crystal & symmetry & method & result \\
\hline
BaRuTaO6 & P312, trigonal & r2SCAN & electron eff. mass (ab plane) 7.1 m_e; electron mass parallel to the c-axis 5.6 m_e \\
NaCmMo2O8 & I-4 & r2SCAN & total magnetization 0.00 μB per formula unit \\
C14H21BrO3 & P21, monoclinic & HSE06 & computed lowest direct bandgap 5.78 eV; computed E_g (with SOC) 5.75 eV \\
TiCuAl & Cmcm, orthorhombic & r2SCAN & titanium electric field gradient (V_zz) 1.29 ×10²¹ V/m²; Ti-site field-gradient asymmetry parameter 0.47; magnitude of the Ti quadrupole coupling constant 7.73 MHz; max. NQR freq. (Ti) 1.62 MHz; copper electric field gradient (V_zz) -0.31 ×10²¹ V/m²; Cu-site field-gradient asymmetry parameter 0.57 \\